Computed values

At the HISS level, the Al-decorated O vacancy (2 adjacent Hf replaced with 2 Al) in the vicinity of the a-HfO2-on-a-SiO2 interface (a-HfO2 side of interface 1, d = 1.2 Å) (remark: one site in one model; a metastable level in HSE06; a nearby site is lower; a lower state of another sort isn't counted; involves a charge at which the stack's own anions bond to each other; the same calculation in HSE06 missed its lab check) shows a transition level above valence band of amorphous HfO2 (+2/+1) of 2.01 eV.